Formula; Space group; Case; Theory; Defect's formation energy in mid-gap, under the growth that favours it [eV]
Mg₆MoH₁₂; R3̄; native H interstitial (Hᵢ); the study of a defect (r2SCAN+rVV10, against HSE06's band edges); 0.14